Calculated properties

TiN(111), with a full layer of O in the places of the next N, and H on one O in three, reaction O-H* + Zr(NMe2)4 → O-Zr(NMe2)3* + HNMe2 (Zr(NMe2)4 = tetrakis(dimethylamido)zirconium), 0.93 nm² cell, gas at 10 Pa / transition-state theory on optB88-vdW//r2SCAN+rVV10 (remark: r2SCAN+rVV10 missed its lab check on sticking probabilities; a lower, reacted state exists; from a constrained structure, not a true saddle; with estimated vibrations) / decadic logarithm of the reaction probability per incident molecule at 250 °C 0.0
amorphous Si3N4 with 4.3 NH2 and 4.3 NH per 100 Å² of surface, reaction N-H* + HfI4 → N-HfI3* + HI, surface cell area 1.16 nm², p = 10 Pa / transition-state theory on optB88-vdW//r2SCAN+rVV10 (remark: r2SCAN+rVV10 missed its lab check on sticking probabilities; its edge-sharing tetrahedra may be unusually reactive; one patch of a glass that a learned potential made; the slab has a lower form) / decadic logarithm of the reaction probability per incident molecule at 250 °C 0.0
gas-phase reaction H2O + SiF(OSiH3)3 → HF + Si(OH)(OSiH3)3, second reactant: a molecular model of a fluoride; surface modeled: silica / transition-state theory with Eckart tunneling on ωB97M-V//ωB97X-D3(BJ) (remark: not checked against measurements) / log₁₀ reaction probability per collision (100 °C, high-pressure limit) -19.7 / log₁₀ reaction probability per collision (200 °C, high-pressure limit) -16.6 / log₁₀ reaction probability per collision (300 °C, high-pressure limit) -14.5 / log₁₀ reaction probability per collision (400 °C, high-pressure limit) -13.1
clean tungsten (110) surface, reaction HfCpCl3 → Hf(C5H5)Cl2* + Cl* (HfCpCl3 = trichloro(cyclopentadienyl)hafnium), surface cell area 1.13 nm², p = 10 Pa / transition-state theory on optB88-vdW//r2SCAN+rVV10 (remark: r2SCAN+rVV10 missed its lab check on sticking probabilities; an upper limit; no saddle was found) / decadic logarithm of the reaction probability per incident molecule at 250 °C 0.0
amorphous HfO2 with 6.7 OH per nm², reaction O-H* + MoCl5 → O-MoCl4* + HCl at a full inhibitor layer of ethanol (bound by EtOH + OH* → C2H5O* + H2O; 5.9 per nm²), less one molecule per cell,, 1.19 nm² cell, gas at 10 Pa / transition-state theory on HSE06-D3(BJ)//r2SCAN+rVV10 (remark: not checked against measurements; from a constrained structure, not a true saddle; one patch of a glass that a learned potential made; with estimated vibrations) / decadic logarithm of the reaction probability per incident molecule at 400 °C -2.1
clean molybdenum (110) surface, reaction SiH3(NiPr2) → SiH2(NiPr2)* + H* (SiH3(NiPr2) = (diisopropylamino)silane), surface cell area 1.12 nm², p = 10 Pa / transition-state theory on rev-vdW-DF2//r2SCAN+rVV10 (remark: this method missed its lab check on sticking probabilities; an upper limit; no saddle was found) / decadic logarithm of the reaction probability per incident molecule at 250 °C 0.0
bare Ru(0001), reaction MoO2Cl2 → MoO2Cl* + Cl* at a full inhibitor layer of pyridine (bound by pyridine → pyridine*; 2.5 per nm²), less one molecule per cell,, 1.57 nm² cell, gas at 10 Pa / transition-state theory on optB88-vdW//r2SCAN+rVV10 (remark: not checked against measurements; an upper limit; with estimated vibrations) / decadic logarithm of the reaction probability per incident molecule at 400 °C 0.0
hydroxylated ZrO2(-111) in the monoclinic phase, with 4.5 bridging OH/nm², reaction O-H* + Mo(NMe2)4 → O-Mo(NMe2)3* + HNMe2 (Mo(NMe2)4 = tetrakis(dimethylamido)molybdenum), surface cell area 1.33 nm², p = 10 Pa / transition-state theory on rev-vdW-DF2//r2SCAN+rVV10 (remark: this method missed its lab check on sticking probabilities; a lower path may exist; its electronic state is in doubt) / decadic logarithm of the reaction probability per incident molecule at 250 °C -5.8
the gas-phase abstraction Ir(MeCp)(chd) + NH2 → Ir(cyclo[CH2CHCHCHCHCH])(MeCp) + NH3, chd: 1,3-cyclohexadiene / transition-state theory with Eckart tunneling on ωB97M-V//ωB97X-D3(BJ) (remark: not checked against measurements) / log₁₀ reaction probability per collision (100 °C, high-pressure limit) -6.5 / log₁₀ reaction probability per collision (200 °C, high-pressure limit) -6.1 / log₁₀ reaction probability per collision (300 °C, high-pressure limit) -5.9 / log₁₀ reaction probability per collision (400 °C, high-pressure limit) -5.7
gas-phase reaction between Ga(C2H5)3 and atomic H yielding Ga(C2H4)(C2H5)2 and H2 by abstraction / transition-state theory with Eckart tunneling on ωB97M-V//ωB97X-D3(BJ) / log₁₀ reaction probability per collision (100 °C, high-pressure limit) -5.5 / log₁₀ reaction probability per collision (200 °C, high-pressure limit) -4.8 / log₁₀ reaction probability per collision (300 °C, high-pressure limit) -4.4 / log₁₀ reaction probability per collision (400 °C, high-pressure limit) -4.1
homogeneous gas-phase silylation step SiHCl3 + Si2H6 → SiH3SiHCl2 + SiH3Cl / transition-state theory with Eckart tunneling on ωB97M-V//ωB97X-D3(BJ) (remark: not checked against measurements) / log₁₀ reaction probability per collision (100 °C, high-pressure limit) -39.5 / log₁₀ reaction probability per collision (200 °C, high-pressure limit) -32.3 / log₁₀ reaction probability per collision (300 °C, high-pressure limit) -27.5 / log₁₀ reaction probability per collision (400 °C, high-pressure limit) -24.2
protolytic elimination of C2H6 from Zn(C2H5)2 + N2H4 to form Zn(NH2NH)(C2H5) in the gas phase / transition-state theory with Eckart tunneling on ωB97M-V//ωB97X-D3(BJ) (remark: this method missed its lab check on rates) / log₁₀ reaction probability per collision (100 °C, high-pressure limit) -18.1 / log₁₀ reaction probability per collision (200 °C, high-pressure limit) -15.5 / log₁₀ reaction probability per collision (300 °C, high-pressure limit) -13.8 / log₁₀ reaction probability per collision (400 °C, high-pressure limit) -12.5
amorphous Al2O3 surface with an OH density of 7.2 nm⁻², reaction [C4H9O3P]H* + Mo(NtBu)2(NMe2)2 → [C4H9O3P]Mo(NtBu)2(NMe2)* + HNMe2 (Mo(NtBu)2(NMe2)2 = bis(tert-butylimido)bis(dimethylamido)molybdenum) at a full inhibitor layer of butylphosphonic acid (bound by BuPO3H2 + OH* → PC4H10O3* + H2O; 5.4 per nm²), surface cell area 1.11 nm², p = 10 Pa / transition-state theory on r2SCAN+rVV10 (remark: not checked against measurements; one patch of a glass that a learned potential made; the reference layer relaxed to a lower form; the slab has a lower form; with estimated vibrations) / decadic logarithm of the reaction probability per incident molecule at 250 °C -11.4
gas-phase reaction Si(CH3)3(N(CH3)2) + cyclo[NHSiH2NHSiH2] → Si(CH3)3(cyclo[NSiH2NHSiH2]) + HN(CH3)2, second reactant: a molecular model of a silazane ring of two Si; surface modeled: silicon nitride / transition-state theory with Eckart tunneling on ωB97M-V//ωB97X-D3(BJ) (remark: not checked against measurements; a structure keeps a stray imaginary mode) / log₁₀ reaction probability per collision (100 °C, high-pressure limit) -22.0 / log₁₀ reaction probability per collision (200 °C, high-pressure limit) -18.8 / log₁₀ reaction probability per collision (300 °C, high-pressure limit) -16.7 / log₁₀ reaction probability per collision (400 °C, high-pressure limit) -15.2
the gas-phase ligand exchange Pt(CH2CHCH2)2 + SiH2Cl2 → Pt(CH2CHCH2)Cl + SiH2ClCH2CHCH2 / transition-state theory with Eckart tunneling on ωB97M-V//ωB97X-D3(BJ) (remark: not checked against measurements) / log₁₀ reaction probability per collision (100 °C, high-pressure limit) -17.1 / log₁₀ reaction probability per collision (200 °C, high-pressure limit) -14.7 / log₁₀ reaction probability per collision (300 °C, high-pressure limit) -13.2 / log₁₀ reaction probability per collision (400 °C, high-pressure limit) -12.1
gas-phase ligand exchange IrCp(CO)2 + AlCl3 → IrCl(CO)2 + AlCpCl2 / transition-state theory with Eckart tunneling on ωB97M-V//ωB97X-D3(BJ) (remark: not checked against measurements; in ωB97M-V at 300 °C it's limited by the products' separation, so only an upper bound; one step's saddle wasn't found in DFT; the pair may be trapped as a complex) / log₁₀ reaction probability per collision (100 °C, high-pressure limit) -20.0 / log₁₀ reaction probability per collision (200 °C, high-pressure limit) -15.4 / log₁₀ reaction probability per collision (300 °C, high-pressure limit) -12.4 / log₁₀ reaction probability per collision (400 °C, high-pressure limit) -10.3